First-principles data

Q: What does TASK give for substitutional Sn on an Zn site near the amorphous Al₂O₃/amorphous InGaZn₄O₇ interface (in the amorphous InGaZn₄O₇, 6.8 Å away from interface 1) (remark: one site in one model; shallow levels aren't counted)?
A: The stable charge across the gap of amorphous InGaZn4O7 is 2 e.

Task: estimate the r²SCAN result for magnesium on the zinc site with added hydrogen near the interface of a-HfO₂ on a-InGaZn₄O₇ (in the amorphous InGaZn₄O₇, 2.3 Å away from interface 1) (remark: one site in one model; shallow levels aren't counted).
Answer: stable charge across the gap of amorphous InGaZn4O7 1 e